Calculated properties

Crystal & Space group & Case & Method & Remark & Result \\
\hline
tetragonal (P42/nmc) HfO2 with Al on 6.25% of the cation sites and Ta on 6.25% of the cation sites & - & clamped to the polar phase's (001) plane at +2% biaxial strain, in its own lowest orientation, one quasi-random Hf28Al2Ta2O64 cell & r2SCAN+rVV10 & the tetragonal cell is distorted, and is tetragonal only on average & average Born effective charge of Al 3.27 e; average Born effective charge of Hf 5.15 e; average Born effective charge of Ta 6.23 e; average Born effective charge of O -2.55 e \\
elementary step cyclo[C(CCH$_{2}$)CHCH(O)CHCHCH]* → cyclo[C(CCH)CHCH(O)CHCHCH]* + H* on the Mo(111) surface & - & - & harmonic transition-state theory on RPBE//rev-vdW-DF2 & - & decadic logarithm of the forward rate coefficient in s⁻¹ at 200 °C 9.5; decadic logarithm of the forward rate coefficient in s⁻¹ at 300 °C 10.2; decadic logarithm of the forward rate coefficient in s⁻¹ at 400 °C 10.7; log₁₀(k_−1/s⁻¹), reverse step, per site with θ = 1 for each reacting adsorbate, T = 300 °C 6.5 \\
an adlayer of Cp on W(110) & - & 1.78 nm² cell & optB88-vdW//rev-vdW-DF2 & not checked against measurements & ΔE$_{f}$ per adsorbate at 3.9 nm^-2 vs. CH$_{4}$(g) and H$_{2}$(g), mean 4.21 eV \\
TaCl5 adsorbed on amorphous SiO2 with 4.1 OH per nm² & - & coverage 0.69 per nm², intact & r2SCAN+rVV10 & one small patch, and a learned potential made the glass; the surface is metastable, as it has a lower form & deformation energy of the substrate 0.24 eV; distortion energy of the adsorbate, E$_{dist}$,ads 0.49 eV; interaction energy (E$_{int}$) of the distorted fragments, adsorbate and surface -1.95 eV; E$_{ads}$,nl (nonlocal dispersion part of the adsorption energy) -0.33 eV; change in zero-point energy upon adsorption 0.02 eV; highest harmonic vibrational frequency of the adsorbate 404 cm-1 \\
NiSi$_{2}$ (nickel disilicide) & Fm$\bar{3}$m, #225 & $\mathrm{P_{Si}}$ center & r²SCAN & not checked against measurements; the real crystal may never be dilute in its defects & E$_{f}$ − E$_{f}$,min for P sites, Ni-rich limit bounded by zero native defect formation energy 0.00 eV; E$_{f}$ − E$_{f}$,min for P sites, Si-rich limit bounded by zero native defect formation energy 0.04 eV; E$_{f}$ − E$_{f}$,min for P sites at mid-range chemical potentials 0.00 eV \\
fcc Cu(111) / ~10 Å melt-quenched Ti$_{2}$ON / fcc Cu(111) junction & - & most stable of 3 small sampled cells, bottom-to-top order, close-packed rows aligned, the two electrodes aligned & PBEsol + Landauer transport & the same calculation in r2SCAN missed its lab check on sharp joins of pure metals; a learned potential made the glass; its magnetic state is unsure & RA 3.40 fΩ m²; 1 − T̄ (T̄ = mean electron transmission probability) 79.1 %; Landauer–Büttiker conductance per unit area 0.2329 ×10¹⁵ S/m² \\
substitutional I at the Ni site 4.2 Å below the Al/Ni-terminated NiAl(110) surface & - & - & BEEF-vdW on rescaled rev-vdW-DF2 geometries & the same calculation in rev-vdW-DF2 missed its lab check on pure metals & E$_{sub}$ (I from HI(g) − ½ H$_{2}$(g), Ni to FM bulk Ni) 6.22 eV \\
Rh & Fm-3m & free-standing 0.95 nm thick (100) film, 5 atomic layers, 300 K, current along [001] & PBEsol on rescaled r2SCAN geometries & not checked against measurements & ballistic conductance normalised to width 23.0 G₀/nm; ballistic Landauer conductance per cross-sectional area G/A 1.89 ×10¹⁵ S/m²; (G$_{bal}$/A)/(G$_{bal}$/A)_bulk 0.789; bulk-normalized conductivity (CRTA, same τ as bulk) 0.591 \\